[DFT-PBEsol] Ca3Au8Si3 in P-1, Ag substituting for Au (site 4 of 4), 1 in 16: electronic density of states near the Fermi level (within about 0.4 eV) = 0.363 states/eV per atom